{"formula": "(10-12) FeCa6N5 surface", "sg": "P6_3/mcm, #193", "case": "Ca-terminated, with N, Ca, N, Ca and N beneath", "xc": "DFT-r2SCAN", "perpendicular relaxation of the outermost calcium atoms away from the slab's central plane [Å]": -0.09}
{"formula": "(10-11) hexaboron monoxide surface", "sg": "R-3m, #166", "case": "O-terminated, with 2 B beneath", "xc": "DFT-r2SCAN", "perpendicular relaxation of the outermost oxygen atoms away from the slab's central plane [Å]": -0.01}
{"formula": "Cs2NaCoF6", "sg": "C2/m", "case": "(11-1) surface, ending in Cs over F", "xc": "r²SCAN+U", "perpendicular relaxation of the outermost cesium atoms away from the slab's central plane [Å]": -0.27}
{"formula": "AgVTeO5", "sg": "P21/c", "case": "(001) surface, ending in half a plane of O over Te, Ag, O, O, O, V, half a plane of O and 2 O", "xc": "DFT-r2SCAN", "perpendicular relaxation of the outermost oxygen atoms away from the slab's central plane [Å]": -0.27}
{"formula": "(112) NiSc3C4 surface", "sg": "Immm, #71", "case": "C-terminated, with Sc beneath", "xc": "DFT-r2SCAN", "perpendicular relaxation of the outermost carbon atoms away from the slab's central plane [Å]": -0.36}
{"formula": "(001) PrKSiS4 surface", "sg": "P2_1, #4", "case": "K-terminated, with S beneath", "xc": "r²SCAN+rVV10", "perpendicular relaxation of the outermost potassium atoms away from the slab's central plane [Å]": -0.21}
{"formula": "(110) CoLa3O6 surface", "sg": "Cmc2_1, #36", "case": "O-terminated, with La, O and Co beneath", "xc": "r²SCAN+U", "perpendicular relaxation of the outermost oxygen atoms away from the slab's central plane [Å]": -0.30}
{"formula": "(102) BeMgTe2 surface", "sg": "I-42d, #122", "case": "Te-terminated, with Mg2Be2Te2 beneath", "xc": "r²SCAN+rVV10", "perpendicular relaxation of the outermost tellurium atoms away from the slab's central plane [Å]": 0.14}